Crystal & Space group & System & Theory & Remark & Result & experimental value \\
\hline
BiF3 & Cmcm & - & r²SCAN+D3(BJ) & - & strong optical absorption onset E$_{onset}$ at 10 μm⁻¹ 5.895 eV; spectral reflectance at 589 nm 9.491 %; n at 589 nm 1.891; optical constant k at λ = 589 nm 0.000; n at 193 nm 3.103; optical constant k at λ = 193 nm 0.923 & BiF3 (phase not stated): refractive index = 1.74 (at 589 nm) \\
Rb$_3$CoH$_6$ & Fm$\bar{3}$m, cubic & +1.2% biaxial strain in the (111) plane & GGA-PBEsol & - & strong optical absorption onset E$_{onset}$ at 10 μm⁻¹ 3.758 eV; spectral reflectance at 589 nm 12.33 %; n at 589 nm 2.082; optical constant k at λ = 589 nm 0.003; n at 193 nm 1.331; optical constant k at λ = 193 nm 0.819 & - \\
monoclinic InGaAl₄As₄P₂ & Cm & at the lattice parameters of InGaAl₄Sb₄P₂ & GGA-PBEsol & - & strong optical absorption onset E$_{onset}$ at 10 μm⁻¹ 1.812 eV; spectral reflectance at 589 nm 41.93 %; n at 589 nm 4.297; optical constant k at λ = 589 nm 1.241; n at 193 nm 0.934; optical constant k at λ = 193 nm 2.229 & - \\
Sc2PbZrO6 & R3 & - & HSE & - & strong optical absorption onset E$_{onset}$ at 10 μm⁻¹ 4.785 eV; spectral reflectance at 589 nm 14.57 %; n at 589 nm 2.235; optical constant k at λ = 589 nm 0.000; n at 193 nm 2.979; optical constant k at λ = 193 nm 1.184 & - \\
rhombohedral double perovskite Ba$_2$BiTaO$_6$ & - & at 6 GPa & GW (G0W0 from PBEsol) & - & strong optical absorption onset E$_{onset}$ at 10 μm⁻¹ 4.101 eV; spectral reflectance at 589 nm 15.09 %; n at 589 nm 2.270; optical constant k at λ = 589 nm 0.000; n at 193 nm 2.746; optical constant k at λ = 193 nm 1.283 & - \\
Ag$_2$Li$_2$TiS$_4$ & I$\bar{4}$2m, tetragonal & +2% uniaxial strain along [001], other dimensions held & GGA-PBEsol & - & strong optical absorption onset E$_{onset}$ at 10 μm⁻¹ 2.203 eV; spectral reflectance at 589 nm 31.42 %; n at 589 nm 3.528; optical constant k at λ = 589 nm 0.276; n at 193 nm 2.026; optical constant k at λ = 193 nm 0.987 & - \\
NaLiRaSnSe4 & I-4 & -0.8% biaxial strain in the (001) plane & HSE & - & strong optical absorption onset E$_{onset}$ at 10 μm⁻¹ 3.574 eV; spectral reflectance at 589 nm 16.40 %; n at 589 nm 2.361; optical constant k at λ = 589 nm 0.000; n at 193 nm 2.327; optical constant k at λ = 193 nm 1.622 & - \\
AgAlO2 & Pna21 & +1.5% uniaxial strain along [010] & GGA-PBEsol & - & strong optical absorption onset E$_{onset}$ at 10 μm⁻¹ 3.459 eV; spectral reflectance at 589 nm 13.50 %; n at 589 nm 2.142; optical constant k at λ = 589 nm 0.183; n at 193 nm 2.021; optical constant k at λ = 193 nm 0.891 & - \\
MgSnSi$_2$O$_7$ & C2, monoclinic & - & sX-LDA & - & strong optical absorption onset E$_{onset}$ at 10 μm⁻¹ 6.552 eV; spectral reflectance at 589 nm 6.429 %; n at 589 nm 1.679; optical constant k at λ = 589 nm 0.000; n at 193 nm 1.988; optical constant k at λ = 193 nm 0.119 & - \\
cubic perovskite CaTiO$_3$ & - & - & HSE & - & strong optical absorption onset E$_{onset}$ at 10 μm⁻¹ 4.185 eV; spectral reflectance at 589 nm 15.30 %; n at 589 nm 2.285; optical constant k at λ = 589 nm 0.000; n at 193 nm 1.929; optical constant k at λ = 193 nm 1.356 & CaTiO3 (Pnma): refractive index = 2.35 (at 589 nm) \\
Cd3HgS4 & Amm2 & - & v2-sregTM & - & strong optical absorption onset E$_{onset}$ at 10 μm⁻¹ 2.459 eV; spectral reflectance at 589 nm 20.84 %; n at 589 nm 2.638; optical constant k at λ = 589 nm 0.308; n at 193 nm 2.212; optical constant k at λ = 193 nm 1.493 & - \\
C4Se6 & P21/c & - & HSE06+D3(BJ) & - & strong optical absorption onset E$_{onset}$ at 10 μm⁻¹ 2.125 eV; spectral reflectance at 589 nm 31.75 %; n at 589 nm 3.528; optical constant k at λ = 589 nm 0.419; n at 193 nm 2.118; optical constant k at λ = 193 nm 0.991 & - \\
BaNiCl$_6$ & R$\bar{3}$m, rhombohedral & - & WC & - & strong optical absorption onset E$_{onset}$ at 10 μm⁻¹ 0.854 eV; spectral reflectance at 589 nm 22.02 %; n at 589 nm 1.461; optical constant k at λ = 589 nm 1.199; n at 193 nm 2.148; optical constant k at λ = 193 nm 0.454 & - \\
SrCa$_3$Po$_4$ & Pm$\bar{3}$m, cubic & +1.5% biaxial strain in the (110) plane, other dimensions held & r²SCAN & - & strong optical absorption onset E$_{onset}$ at 10 μm⁻¹ 2.846 eV; spectral reflectance at 589 nm 24.41 %; n at 589 nm 2.953; optical constant k at λ = 589 nm 0.006; n at 193 nm 1.169; optical constant k at λ = 193 nm 2.274 & - \\
BeMg$_3$TeS$_3$ & Amm2, orthorhombic & - & PBEsol0 & - & strong optical absorption onset E$_{onset}$ at 10 μm⁻¹ 5.136 eV; spectral reflectance at 589 nm 13.09 %; n at 589 nm 2.134; optical constant k at λ = 589 nm 0.000; n at 193 nm 3.107; optical constant k at λ = 193 nm 1.021 & - \\
GeF4 & I-43m & at 1 GPa & r²SCAN+D3(BJ) & - & strong optical absorption onset E$_{onset}$ at 10 μm⁻¹ 6.611 eV; spectral reflectance at 589 nm 3.160 %; n at 589 nm 1.432; optical constant k at λ = 589 nm 0.000; n at 193 nm 1.718; optical constant k at λ = 193 nm 0.064 & - \\
chalcopyrite CdSiAs$_2$ & I$\bar{4}$2d, tetragonal & - & SCAN & - & strong optical absorption onset E$_{onset}$ at 10 μm⁻¹ 2.095 eV; spectral reflectance at 589 nm 41.22 %; n at 589 nm 4.530; optical constant k at λ = 589 nm 0.492; n at 193 nm 1.409; optical constant k at λ = 193 nm 2.424 & - \\
cubic antiperovskite Ca3GeO & Pm-3m & +1% biaxial strain in the (001) plane & HSE12s & - & strong optical absorption onset E$_{onset}$ at 10 μm⁻¹ 1.205 eV; spectral reflectance at 589 nm 34.25 %; n at 589 nm 3.343; optical constant k at λ = 589 nm 1.215; n at 193 nm 1.169; optical constant k at λ = 193 nm 1.469 & - \\
H4GeNBr3 & R3 & on the lattice of H4GeNCl3 & HSE06+D3 & - & strong optical absorption onset E$_{onset}$ at 10 μm⁻¹ 2.803 eV; spectral reflectance at 589 nm 15.67 %; n at 589 nm 2.310; optical constant k at λ = 589 nm 0.002; n at 193 nm 1.861; optical constant k at λ = 193 nm 0.664 & - \\
CaTiNb$_2$O$_8$ & I$\bar{4}$m2, tetragonal & - & r²SCAN & - & strong optical absorption onset E$_{onset}$ at 10 μm⁻¹ 3.182 eV; spectral reflectance at 589 nm 17.66 %; n at 589 nm 2.450; optical constant k at λ = 589 nm 0.000; n at 193 nm 2.275; optical constant k at λ = 193 nm 1.301 & - \\
Ag$_2$ReCl$_6$ & Fm$\bar{3}$m, cubic & - & MVS & - & strong optical absorption onset E$_{onset}$ at 10 μm⁻¹ 3.248 eV; spectral reflectance at 589 nm 13.80 %; n at 589 nm 2.182; optical constant k at λ = 589 nm 0.000; n at 193 nm 2.199; optical constant k at λ = 193 nm 0.926 & - \\
MgPb3S3Se & R3m & - & r²SCAN & - & strong optical absorption onset E$_{onset}$ at 10 μm⁻¹ 2.345 eV; spectral reflectance at 589 nm 38.34 %; n at 589 nm 4.235; optical constant k at λ = 589 nm 0.262; n at 193 nm 1.187; optical constant k at λ = 193 nm 1.601 & - \\
Sr$_2$CrTaO$_6$ & P4/mbm, tetragonal & - & GW (G0W0 from r²SCAN) & not the ground state & strong optical absorption onset E$_{onset}$ at 10 μm⁻¹ 4.271 eV; spectral reflectance at 589 nm 13.72 %; n at 589 nm 2.177; optical constant k at λ = 589 nm 0.000; n at 193 nm 2.674; optical constant k at λ = 193 nm 0.874 & - \\
RbScGaF$_7$ & Immm, orthorhombic & - & GGA-PBEsol & - & strong optical absorption onset E$_{onset}$ at 10 μm⁻¹ 6.662 eV; spectral reflectance at 589 nm 5.324 %; n at 589 nm 1.600; optical constant k at λ = 589 nm 0.000; n at 193 nm 1.962; optical constant k at λ = 193 nm 0.109 & - \\
RhAsS & Pmn2$_1$, orthorhombic & - & evGW0@r²SCAN & - & strong optical absorption onset E$_{onset}$ at 10 μm⁻¹ 1.996 eV; spectral reflectance at 589 nm 46.64 %; n at 589 nm 5.185; optical constant k at λ = 589 nm 0.784; n at 193 nm 1.620; optical constant k at λ = 193 nm 2.457 & - \\
ZnTe & P4$_2$/mnm, tetragonal & +4.5% shear strain between [110] and [001] & HSE & - & strong optical absorption onset E$_{onset}$ at 10 μm⁻¹ 3.356 eV; spectral reflectance at 589 nm 22.76 %; n at 589 nm 2.825; optical constant k at λ = 589 nm 0.004; n at 193 nm 2.142; optical constant k at λ = 193 nm 2.265 & unstrained ZnTe (zincblende, F-43m): refractive index = 2.71 (single crystal, at 5100 nm, wedge exit angles) \\
Pb4GeS5 & I4 & -2.4% biaxial strain in the (001) plane & r²SCAN & - & strong optical absorption onset E$_{onset}$ at 10 μm⁻¹ 1.655 eV; spectral reflectance at 589 nm 44.77 %; n at 589 nm 4.785; optical constant k at λ = 589 nm 1.091; n at 193 nm 1.091; optical constant k at λ = 193 nm 1.873 & - \\
Sn3Pb5O8 & I4mm & - & DD-r²SCANH & doubtful & strong optical absorption onset E$_{onset}$ at 10 μm⁻¹ 3.632 eV & - \\
Mg2PbZnTe4 & Pm & +1.5% uniaxial strain along [100] & HSE & - & strong optical absorption onset E$_{onset}$ at 10 μm⁻¹ 2.490 eV; spectral reflectance at 589 nm 27.89 %; n at 589 nm 3.238; optical constant k at λ = 589 nm 0.032; n at 193 nm 1.672; optical constant k at λ = 193 nm 2.142 & - \\
cotunnite HfO$_2$ & Pnma, orthorhombic & -1% uniaxial strain along [010] & HSE & - & strong optical absorption onset E$_{onset}$ at 10 μm⁻¹ 6.633 eV; spectral reflectance at 589 nm 14.40 %; n at 589 nm 2.223; optical constant k at λ = 589 nm 0.000; n at 193 nm 2.844; optical constant k at λ = 193 nm 0.107 & unstrained HfO2 (phase not stated): refractive index = 1.95 (infrared) \\
La2MoO6 & I-42m & at 6 GPa & GGA-PBEsol & - & strong optical absorption onset E$_{onset}$ at 10 μm⁻¹ 4.095 eV; spectral reflectance at 589 nm 15.78 %; n at 589 nm 2.318; optical constant k at λ = 589 nm 0.000; n at 193 nm 2.219; optical constant k at λ = 193 nm 1.427 & - \\
ordered In$_{0.1}$Ga$_{0.1}$Al$_{0.8}$As$_{0.4}$Sb$_{0.6}$ & Pm & - & TPSS & - & strong optical absorption onset E$_{onset}$ at 10 μm⁻¹ 2.119 eV; spectral reflectance at 589 nm 37.77 %; n at 589 nm 4.137; optical constant k at λ = 589 nm 0.452; n at 193 nm 0.917; optical constant k at λ = 193 nm 2.323 & - \\